Computed values

At the DFT (PBE) level, tetragonal Ca5Ni2Zn (space group I4/mcm) shows a largest local spin magnetic moment μ_spin of 0.000 Bohr magnetons.
At the PBE+U level, rhombohedral Ni6CrO8 (space group R-3m) shows a largest local spin magnetic moment μ_spin of 2.070 Bohr magnetons.
At the DFT (PBE) level, hexagonal La3Ni2CuZn12 (space group P-62m) shows a largest local spin magnetic moment μ_spin of 0.000 Bohr magnetons.
According to DFT (PBE), tetragonal RuAg (space group P4/mmm) (remark: doubtful) has a largest local spin magnetic moment μ_spin of 0.212 Bohr magnetons.
According to DFT (PBE), Co3CuBi8 (space group R-3) has a largest local spin magnetic moment μ_spin of 0.000 Bohr magnetons.
According to PBE+D3(BJ), trigonal V2SSe2 (space group P-3m1) (pressurized to 1 GPa) has a largest local spin magnetic moment μ_spin of 1.845 Bohr magnetons.
At the PW91 level, monoclinic LuFe2O4 (space group C2/m) (+2% equibiaxial strain in (001), other strain components zero) shows a largest local spin magnetic moment μ_spin of 3.674 Bohr magnetons.
At the DFT (PBE) level, monoclinic MgCoO2 (space group Cm) (under biaxial strain of -0.5% in the (100) plane) shows a largest local spin magnetic moment μ_spin of 2.362 Bohr magnetons, a strain-induced change in total energy of 0.356 meV per atom and a mean in-plane stress (negative in compression) of -0.805 GPa.
According to HSE03, orthorhombic ordered TiCl1.5I1.5 (space group Amm2) has a largest local spin magnetic moment μ_spin of 0.000 Bohr magnetons.
At the vdW-DF-cx level, NbRuO4 (space group P21/c) (at 4 GPa) shows a largest local spin magnetic moment μ_spin of 0.045 Bohr magnetons.
At the PBE+D3(BJ) level, rhombohedral NiClI (space group R3m) (pressurized to 2 GPa) shows a largest local spin magnetic moment μ_spin of 1.284 Bohr magnetons.
According to r2SCAN meta-GGA, hexagonal Co2InAlO5 (space group P6_3/mmc) has a largest local spin magnetic moment μ_spin of 2.650 Bohr magnetons.
At the DFT (PBE) level, orthorhombic Nb3Mn2Al13 (space group Cmmm) shows a largest local spin magnetic moment μ_spin of 2.230 Bohr magnetons.
At the r2SCAN meta-GGA level, rhombohedral LaSc2RuO6 (space group R3) shows a largest local spin magnetic moment μ_spin of 0.625 Bohr magnetons.
According to DFT (PBE), Pb2TiTaO6 (space group P4/mmm) (+1% uniaxial strain along [100], other dimensions held) (remark: doubtful) has a largest local spin magnetic moment μ_spin of 0.472 Bohr magnetons.
At the PBE+U level, orthorhombic GdTeF (space group Pnma) shows a largest local spin magnetic moment μ_spin of 6.870 Bohr magnetons.
According to mBJ, tetragonal CaZnMnO4 (space group I4mm) has a largest local spin magnetic moment μ_spin of 2.560 Bohr magnetons.
According to PBE+U, Ca3CuVO6 (space group C2/c) has a largest local spin magnetic moment μ_spin of 0.980 Bohr magnetons.
At the HSE06 hybrid DFT level, a sheet of FeBr2 shows a largest local spin magnetic moment μ_spin of 3.620 Bohr magnetons.
According to PBE+U, tetragonal Rb2FeV2O7 (space group P-42_1m) has a largest local spin magnetic moment μ_spin of 3.710 Bohr magnetons.
According to r2SCAN meta-GGA, Mn5SbO8 (space group R-3m) has a largest local spin magnetic moment μ_spin of 4.460 Bohr magnetons.
According to rev-vdW-DF2, FeOCl (space group P2/c) (+0.5% uniaxial strain along [100]) has a largest local spin magnetic moment μ_spin of 3.552 Bohr magnetons, a strain-induced change in total energy of 0.107 meV per atom and an axial stress under uniaxial loading (tensile positive) of 0.489 GPa.
At the DFT (PBE) level, tetragonal KLaCrO4 (space group I4mm) shows a largest local spin magnetic moment μ_spin of 1.570 Bohr magnetons.
In experiments on MnBr2 (trigonal, P-3m1) at ambient pressure, the ordered moment is 5 μB (for Mn, 1.35 K). At the rev-vdW-DF2 level, MnBr2 (space group C2/m) (at 1.5 GPa) shows a largest local spin magnetic moment μ_spin of 4.350 Bohr magnetons.